First-principles data

[r²SCAN] La2Rh3IrGe4 (P-4m2): interband ε2 (0.5 eV) = 35, interband ε2 (0.75 eV) = 26, interband ε2 (1 eV) = 25, interband ε2 (1.25 eV) = 20, interband ε2 (1.5 eV) = 17, interband ε2 (2 eV) = 16
[r2SCAN+U shifted to the HSE06 gap] gadolinite-(Y) (Y₂Be₂FeSi₂O₁₀): onset of direct absorption at 1 per μm = 5.54 eV, theoretical onset above band gap = 1.32 eV, onset of direct absorption at 10 per μm = 6.59 eV, direct absorption at 589 nm = 0.00 per μm, efficiency of an ideal solar cell 0.5 μm thick by direct absorption = 0.0 %
[r2SCAN+rVV10] Ac4Si2Cl3 (P-3m1): states at Fermi level with spin-orbit coupling = 0.26 per eV per atom
[r2SCAN+U+rVV10] TiNbI₆ (C2/m): volume = 36.9 Å³ per atom
[r²SCAN] MgPdAu₆ (Fmmm): resistivity times mean free path along worst axis = 12.1 ×10⁻¹⁶ Ω m²
[r2SCAN+U] Cr(OH)F (P2₁2₁2₁): field gradient Vzz (Cr) = -4.09 ×10²¹ V/m², field gradient's asymmetry (Cr) = 0.15, quadrupole coupling size (Cr) = 14.8 MHz, highest NQR line (Cr) = 7.45 MHz, field gradient Vzz (O) = 7.93 ×10²¹ V/m², field gradient's asymmetry (O) = 0.30
[r2SCAN+rVV10] C₁₆H₂₄Br₂N₄O₂S₂ (P1̄): electron mass (at 13° from b) = 2.6 m_e, electron mass (at 13° from the normal to the bc plane) = 3.4 m_e, electron mass (normal to the ab plane) = 39 m_e
[r²SCAN] La₂Pa₂O₇ (Fd3̄m): distance to the next valence band = 0.53 eV
[r²SCAN] Sr₂ZnO₂BrCl (I4mm): electron density of states mass = 0.40 m_e, effective density of conduction states at 300 K = 6.4e+18 per cm³, distance to the next conduction band = 1.12 eV, hole mass = 0.74 m_e, hole density of states mass = 1.9 m_e, effective density of valence states at 300 K = 6.5e+19 per cm³
[r2SCAN+U] MgNiGe₂O₆ (C2/c): quadrupole coupling size (Ni) = 1.22 MHz, highest NQR line (Ni) = 0.654 MHz, field gradient Vzz (Ge) = -10.9 ×10²¹ V/m², field gradient's asymmetry (Ge) = 0.44, quadrupole coupling size (Ge) = 51.5 MHz, highest NQR line (Ge) = 8.44 MHz
[r2SCAN+rVV10] PdCr(NH₃)₄O₄ (I4₁/amd): mean Bader basin volume (Pd) = 21.2 Å³, mean Bader basin volume (Cr) = 7.5 Å³, mean Bader basin volume (O) = 18.6 Å³, mean Bader basin volume (N) = 14.9 Å³, mean Bader basin volume (H) = 2.9 Å³
[r²SCAN] Fe6Pd12Au (R-3): field gradient Vzz (Fe) = -1.73 ×10²¹ V/m², field gradient's asymmetry (Fe) = 0.64
[r²SCAN] NiCoAs₂S₂ (P2₁): magnetisation = 0.13 T, spin polarisation at Fermi level = 100 %
[r²SCAN] Ba2Pd4InSb3 (P-4m2): interband ε2 (3 eV) = 7.0, interband ε2 (5 eV) = 6.5
[r²SCAN] Ca₄LaGa₅ (P4/mmm): absorption of a small sphere in water (400 to 700 nm) = 21 μm²/μm³, absorption of a small sphere in water (700 to 1350 nm) = 5.5 μm²/μm³
[r2SCAN+rVV10] NaSrScCl6 (P-31c): electron density of states mass = 22 m_e, effective density of conduction states at 300 K = 2.6e+21 per cm³, distance to the next conduction band = 0.00 eV, hole mass = 2.5 m_e, hole density of states mass = 3.1 m_e, effective density of valence states at 300 K = 1.4e+20 per cm³
[HSE06] Na₂Pb₂OsO₆ (C2/m): theoretical band gap = 0.00 eV
[HSE06] BaVF5 (P212121): sizes of the largest moments within atomic spheres (V) = 1.51 μB
[r²SCAN] hexagonal perovskite BaLa₄Ti₄O₁₅: electron density of states mass = 9.2 m_e, effective density of conduction states at 300 K = 7e+20 per cm³, distance to the next conduction band = 0.00 eV, hole mass = 2.9 m_e, hole density of states mass = 7.1 m_e, effective density of valence states at 300 K = 4.7e+20 per cm³
[r2SCAN shifted to the HSE06 gap] Y₂HfO₅ (Cmcm): refractive index at 589 nm (along a) = 1.86, refractive index at 589 nm (along b) = 1.89, refractive index at 589 nm (along c) = 1.88
[r2SCAN+rVV10] C₄H₁₆Br₃CeO₄ (P1̄): electron density of states mass = 21 m_e, effective density of conduction states at 300 K = 2.4e+21 per cm³, distance to the next conduction band of its spin = 0.00 eV, distance to the conduction bottom of the other spin = 0.88 eV, hole density of states mass = 21 m_e, effective density of valence states at 300 K = 2.5e+21 per cm³
[r²SCAN] Sr₄Au₂Zn (R3̄m): electrons per atom (filled shells, Au 5d) = 9.8, band centre from the Fermi level (filled shells, Au 5d) = -4.74 eV, electrons per atom (filled shells, Zn 3d) = 10, band centre from the Fermi level (filled shells, Zn 3d) = -7.43 eV
[r²SCAN] Ag₂FeNpO₆ (C2/m), 237Np Mössbauer spectrum: isomer shift against NpAl2 (Np) = -75 mm/s
[r²SCAN] Ti₈WBi₂ (C2/m): states at the Fermi level = 0.49 per eV per atom
[r2SCAN+rVV10] AgAl₅Se₈ (P4̄2m): bulk over shear modulus = 2.15, longitudinal sound speed = 3.99 km/s, transverse sound speed = 2.14 km/s, mean sound speed = 2.39 km/s, Debye temperature = 245 K, minimum lattice thermal conductivity = 0.55 W/(m K)
[r²SCAN] La2Pt4InSi3 (P-4m2): permittivity at 633 nm (ε1) = -2.5, permittivity at 633 nm (ε2) = 11
[r²SCAN] TaNiIr₂ (P4/mmm): mean Bader basin volume (Ta) = 11.5 Å³, mean Bader basin volume (Ni) = 10.7 Å³, mean Bader basin volume (Ir) = 17.0 Å³
[r²SCAN] Y₂Ni₁₅Ir₂ (R3̄m): formation energy = -0.19 eV per atom
[r2SCAN+U+rVV10] KCu₂OsBr₈ (P1̄): nearest neighbours (Cu–Br) = 2.37 Å, nearest neighbours (Os–Br) = 2.45 Å, nearest neighbours (K–Br) = 3.30 Å
[r²SCAN] Y₃Rh₇P₂ (Cmmm): absorption of a small sphere in water (400 to 700 nm) = 15 μm²/μm³, absorption of a small sphere in water (700 to 1350 nm) = 4.1 μm²/μm³
[r²SCAN] MoNi₅Cu₂ (I4/mmm): field gradient Vzz (Mo) = -0.27 ×10²¹ V/m², field gradient's asymmetry (Mo) = 0.00, quadrupole coupling size (Mo) = 0.144 MHz, highest NQR line (Mo) = 0.043 MHz, field gradient Vzz (Cu) = -0.09 ×10²¹ V/m², field gradient's asymmetry (Cu) = 0.00
[r²SCAN] Sc4Ir3Pt (P4/mmm): elastic constant (C11) = 268 GPa, elastic constant (C12) = 102 GPa, elastic constant (C13) = 143 GPa, elastic constant (C33) = 234 GPa, elastic constant (C44) = 79.7 GPa, elastic constant (C66) = 73.3 GPa